Calculated properties

Within optB88-vdW, Sb substituting for Sn in NbNiSn (P63/mmc) (1 in 12) (remark: doubtful: it includes the strain energy of another functional's geometry) is found to have a substitution energy E_sub of 0.13 eV.

Within DFT (r2SCAN), Ga substituting for Hg (site 3 of 3) in CdHg3ZnS5 (Cm) (1 in 9) (remark: doubtful) is found to have a substitution energy E_sub of -0.85 eV.

Within MACE-MPA-0 (machine-learned potential), tungsten incorporated on the germanium sublattice (W(Ge)) in GeSe2 (I-42d, No. 122) (1 out of 10) is found to have a substitution energy E_sub of 0.57 eV.

Tantalum incorporated on the tin sublattice (Ta(Sn)) in NaCl-type SnTe (1 out of 16) was studied in r2SCAN+rVV10, where its substitution energy E_sub equals 2.16 eV.

Oxygen incorporated on the sulfur sublattice (O(S)) in Sc2InS4 (I41/amd, No. 141) (1 out of 16) was studied in hybrid DFT (HSE06), where its substitution energy E_sub equals -2.73 eV.

Within PET-MAD-S 1.6 (machine-learned potential), gallium incorporated on the antimony sublattice (Ga(Sb)) (site 3 of 3) in La2Ir3AgSb4 (C222, No. 21) (1 out of 12) is found to have a substitution energy E_sub of 0.01 eV.

Manganese incorporated on the zirconium sublattice (Mn(Zr)) in La2Zr2O7 pyrochlore (1 out of 8) was studied in hybrid DFT (HSE06), where its substitution energy E_sub equals 6.33 eV.

Within DFT (r2SCAN), yttrium incorporated on the lanthanum sublattice (Y(La)) in Ba3Mg4La (P4/mmm, No. 123) (1 out of 4) is found to have a substitution energy E_sub of 0.07 eV.